Computed values

With r²SCAN, we obtain for Ag2Pt3Sr (space group No. 191) a formation enthalpy of -0.47 eV/atom.
Calculations on ZnCuLa4 (space group No. 123) with r²SCAN yield a formation enthalpy of -0.16 eV/atom.
With r2SCAN+rVV10, we obtain for Pb3(AsO4)Br3 (space group R3m) a formation enthalpy of -1.29 eV/atom.
With r²SCAN, we obtain for Sn2Pd2Mg (space group No. 59) a formation enthalpy of -0.55 eV/atom.
Calculations on TiTa2Mo (space group P4/mmm) with r²SCAN yield a formation enthalpy of -0.06 eV/atom.
With r²SCAN, we obtain for ReMg2KN4 (space group No. 31) a formation enthalpy of -0.70 eV/atom.
Calculations on MnAg3Cl8 (space group No. 12) with r2SCAN+U+rVV10 yield a formation enthalpy of -0.77 eV/atom.
With r²SCAN, we obtain for SnGa3Zn4La2 (space group No. 115) a formation enthalpy of -0.55 eV/atom.
With r²SCAN, we obtain for SnTlEuNa (space group No. 216) a formation enthalpy of -0.46 eV/atom.
Calculations on Pd6FeHf (space group No. 123) with r²SCAN yield a formation enthalpy of -0.52 eV/atom.
Calculations on VTa2CeO8 (space group No. 12) with r2SCAN+U yield a formation enthalpy of -3.14 eV/atom.
Calculations on CuIrLi4Ge2 (space group No. 115) with r²SCAN yield a formation enthalpy of -0.39 eV/atom.